Calculations on tungsten on the Sc sublattice at the Σ5 (210)[001] symmetric tilt grain boundary in L1₂-ordered Al$_{3}$Sc (solute concentration per unit boundary area: 0.89 nm⁻²) with r²SCAN yield a d$_{min}$(W-Al) of 2.66 Å and an increase in normal expansion over the pure, solute-free grain boundary of 0.02 Å.